First-principles data

* Zn₂Cd₃MgO₆ [R3], La_Mg defect, substituted fraction x = 1/4: r²SCAN energy of substitution -2.0 eV
* CuRh₂Si [P4/mmm], Ga_Si defect, substituted fraction x = 1/8: PET-OMAD-S (machine-learned potential) energy of substitution 0.8 eV
* hexagonal La₂O₃, Si_O defect (6-fold site), 5.56% Si doping: EV93 net μ_spin per cell 2.007 μB, largest local magnetic moment (spin contribution) 0.465 μB
* In₂ZnTi₉ [P4/mmm], neutral V_In defect, pure-element reservoirs, 24-atom supercell: PET-OMAD-S (machine-learned potential) defect formation energy 3.1 eV
* NiGeO₃ [R-3], (0001) facet, 4.5 Å thick film: rigid-ion Morse (force field) surface energy 1.2 J/m^2
* stannite-type HgCu₂GeS₄, Co_Ge defect, substituted fraction x = 1/5: r2SCAN+rVV10 net μ_spin per cell 1 μB, largest local magnetic moment (spin contribution) 1.946 μB
* NiZrGeAs [P4/nmm]: PBEsol+DMFT highest long-lived on-site d-electron moment in the paramagnetic (PM) phase 0.135 μB, maximum instantaneous local moment of a d shell 0.979 μB, mass enhancement factor 1.235
* ordered Pb₃Sn₂S₃Te₁.₅Se₀.₅ [Cm]: PET-MAD-S 1.6 (machine-learned potential) highest Gamma-point phonon wavenumber of the calculated cell 234.7 cm-1, alloy formation enthalpy from the R3m parent compounds Pb₃Sn₂S₃Se₂ and Pb₃Sn₂S₃Te₂ 2.190 meV per atom
* VBaAsO₆ [P312], (11-20) facet, 10.0 Å thick film: WC theoretical band gap 2.3 eV
* RhPt4Pd7 [P-3m1]: PET-OMat-S (machine-learned potential) B0 197 GPa
* PtCaSi [Pnma]: GGA-PBEsol ΔHf -1.0 eV/atom
* ordered PtGe₀.₅Sn₀.₅ [Pmmn], (100) facet, 4.0 Å thick film: r²SCAN density of states within about 0.2 eV of the Fermi energy 0.544 states/eV per atom
* beta-cristobalite SiO2 [I-42d], Ir substituting for Si, 1 in 16: TM net μ_spin per cell 2.999 μB, largest local magnetic moment (spin contribution) 1.834 μB
* InPt₂Ce₂ [P4/mbm]: HSE (remark: doubtful: it includes the strain energy of another functional's geometry) ΔHf -1.1 eV/atom
* Al₂Ta₃ZrC₂ [P3m1]: GGA-PBEsol mean atomic volume 15 Å^3/atom
* ordered CaIn₀.₅Ga₀.₅N [P4mm], Al_Ga defect, substituted fraction x = 1/4: GGA-PBEsol energy of substitution -0.2 eV